First-principles data

## clean In₂O₃(111) surface of the bixbyite phase, top In atom (originally bonded to 5 O) carrying 2 HCOO (the surface has 2 H on its O atoms), 1.78 nm² cell
r2SCAN+rVV10 results
remark: a state may be metastable
Bader charge on In: 1.98 e
sum of the Bader charges of the ligands: -1.46 e
distance the In atom is displaced outwards: 0.07 Å
shortest In–surface bond length: 2.09 Å
number of surface atoms still bonded to the In atom: 4

## (011̄2) surface of InF₃, top In atom (originally bonded to 6 F) carrying 1 Cl (the surface has 1 F fewer), 1.17 nm² cell
r2SCAN+rVV10 results
Bader charge on In: 2.16 e
distance the In atom is displaced outwards: 0.06 Å
shortest In–surface bond length: 2.07 Å
number of surface atoms still bonded to the In atom: 5